First-principles data

PbB₂Se₄ (space group I422, No. 97), Se-site Sb (Sb_Se), 1 in every 16 substituted
functional: DFT-r2SCAN
a: 7.564 angstrom
lattice parameter c: 5.550 angstrom
mean distance between the dopant and its 2 nearest neighbours: 2.289 angstrom
change in average atomic volume: 1.498 %

Rh₂PtCuAl₈ (space group C222, No. 21)
functional: DFT-r2SCAN
remark: doubtful: the cell's symmetry or starting geometry may have kept it from a lower structure
a: 5.300 angstrom
cell parameter along the b axis: 8.387 angstrom
lattice parameter c: 8.363 angstrom

Y₄SiGeTe₂ (space group P2/m, No. 10), Te-site Bi (Bi_Te) (site 1 of 2), 1 in every 8 substituted
functional: DFT-r2SCAN
a: 7.347 angstrom
cell parameter along the b axis: 4.243 angstrom
lattice parameter c: 7.528 angstrom
mean distance between the dopant and its 6 nearest neighbours: 3.145 angstrom
change in average atomic volume: 0.119 %

WMoAl₂N₄ (space group P3m1, No. 156), N-site B (B_N) (next to 4 Al), 1 in every 16 substituted
functional: DFT-r2SCAN
a: 3.040 angstrom
lattice parameter c: 11.38 angstrom
mean distance between the dopant and its 4 nearest neighbours: 1.993 angstrom
change in average atomic volume: 2.313 %

YPtNi (space group P31m), Pd substituting for Ni (next to 6 Pt and 3 Y), 1 in 9
functional: DFT-PBEsol
a: 6.791 angstrom
lattice parameter c: 3.896 angstrom
mean distance between the dopant and its 9 nearest neighbours: 2.683 angstrom
change in average atomic volume: 1.526 %

Pt₄Cu₂Al₉ (space group P3m1, No. 156), Al-site Ga (Ga_Al) (site 6 of 9), 1 in every 27 substituted
functional: DFT-r2SCAN
a: 4.208 angstrom
lattice parameter c: 15.26 angstrom
mean distance between the dopant and its 11 nearest neighbours: 2.790 angstrom
change in average atomic volume: 0.050 %

SrLuCuSe₃ (space group Cmcm, No. 63), Se-site P (P_Se) (5-fold site), 1 in every 18 substituted
functional: DFT-r2SCAN
a: 4.026 angstrom
cell parameter along the b axis: 13.59 angstrom
lattice parameter c: 10.45 angstrom
mean shortest interatomic distance from the doping site: 2.278 angstrom
change in average atomic volume: 0.092 %

Zr₆CI₁₂ (space group R3̄, No. 148), I-site Cl (Cl_I) (3-fold site), 1 in every 24 substituted
functional: DFT-r2SCAN
a: 14.79 angstrom
lattice parameter c: 10.30 angstrom
mean distance between the dopant and its 2 nearest neighbours: 2.574 angstrom
change in average atomic volume: -0.636 %

PtZn2Al (space group P63/mmc), Sn substituting for Al, 1 in 8
functional: DFT-r2SCAN
a: 4.262 angstrom
lattice parameter c: 8.000 angstrom
mean distance between the dopant and its 3 nearest neighbours: 2.567 angstrom
change in average atomic volume: 1.781 %

ordered In₀.₂₅Al₀.₇₅N (space group Amm2, No. 38)
functional: DFT-r2SCAN
a: 3.193 angstrom
cell parameter along the b axis: 6.421 angstrom
lattice parameter c: 9.078 angstrom

hexagonal Ti₃Sn, Sn-site Nb (Nb_Sn), 1 in every 6 substituted
functional: DFT-r2SCAN
a: 5.884 angstrom
lattice parameter c: 4.761 angstrom
mean distance between the dopant and its 12 nearest neighbours: 2.892 angstrom
change in average atomic volume: 0.100 %

Ca₃Mg₂Au₃ (space group P3̄1m, No. 162)
functional: DFT-r2SCAN
a: 8.583 angstrom
lattice parameter c: 5.988 angstrom

Cd₁₆PS₁₁Te₄ (space group I4̄m2, No. 119)
functional: DFT-r2SCAN
a: 8.505 angstrom
lattice parameter c: 24.43 angstrom

Ti₂Ag (space group I4/mmm, No. 139), Ti-site Sb (Sb_Ti), 1 in every 18 substituted
functional: DFT-r2SCAN
a: 2.918 angstrom
lattice parameter c: 12.15 angstrom
mean distance between the dopant and its 12 nearest neighbours: 2.925 angstrom
change in average atomic volume: 0.916 %

Ag2Al (space group P2/m), Mg substituting for Ag (next to 10 Ag and 2 Al), 1 in 16
functional: DFT-r2SCAN
a: 4.976 angstrom
cell parameter along the b axis: 2.878 angstrom
lattice parameter c: 7.132 angstrom
mean distance between the dopant and its 12 nearest neighbours: 2.876 angstrom
change in average atomic volume: 0.144 %

Ca₂RuNiGe₂ (space group P4̄m2, No. 115), Ru-site Ir (Ir_Ru), 1 in every 4 substituted
functional: DFT-r2SCAN
a: 4.087 angstrom
lattice parameter c: 7.036 angstrom
mean distance between the dopant and its 4 nearest neighbours: 2.488 angstrom
change in average atomic volume: 0.144 %

Pd₄NiAl₅ (space group P4/mmm, No. 123)
functional: DFT-r2SCAN
a: 3.011 angstrom
lattice parameter c: 15.13 angstrom
calculated density: 7.494 g/cc
mean NN distance: 2.599 angstrom
shortest interatomic distance: 2.522 angstrom

Mg4Au5Cu (space group P4/mmm), Mn substituting for Mg (14-fold site), 25% Mn
functional: DFT-r2SCAN
remark: doubtful: the k-mesh, or the interpolation on it, may be too coarse
a: 3.216 angstrom
lattice parameter c: 16.11 angstrom

ScCuSnS₃ (space group P2₁/m, No. 11)
functional: DFT-r2SCAN
a: 3.849 angstrom
cell parameter along the b axis: 9.764 angstrom
lattice parameter c: 6.661 angstrom

Ga₆As₅Sb (space group Pm, No. 6), Ga-site In (In_Ga) (site 2 of 6), 1 in every 24 substituted
functional: DFT-HSE06
a: 7.078 angstrom
cell parameter along the b axis: 4.086 angstrom
lattice parameter c: 10.01 angstrom
mean distance between the dopant and its 4 nearest neighbours: 2.612 angstrom
change in average atomic volume: 0.911 %

RhPt₃Al₄ (space group R3, No. 146), Pt-site Pd (Pd_Pt), 1 in every 12 substituted
functional: DFT-r2SCAN
a: 6.869 angstrom
lattice parameter c: 8.408 angstrom
mean distance between the dopant and its 13 nearest neighbours: 2.781 angstrom
change in average atomic volume: -0.060 %

Ca₂Ru₂O₇ (space group I4₁/amd, No. 141), Ru-site Ta (Ta_Ru), 1 in every 8 substituted
functional: DFT-r2SCAN
a: 7.209 angstrom
lattice parameter c: 10.21 angstrom
mean distance between the dopant and its 6 nearest neighbours: 1.980 angstrom
change in average atomic volume: 1.124 %

RbCo₃O₆ (space group C2/m, No. 12)
functional: DFT-PBEsol
a: 4.838 angstrom
cell parameter along the b axis: 8.378 angstrom
lattice parameter c: 6.760 angstrom
calculated density: 4.468 g/cc
mean NN distance: 1.964 angstrom
∠(a, c) of the conventional cell: 103.7 °

InSe, (001) thin film, ≈9-Å-thick layer
functional: DFT-PBEsol
a: 4.108 angstrom
mean NN distance: 2.882 angstrom
vertical height h between the lowest and highest atoms: 5.987 angstrom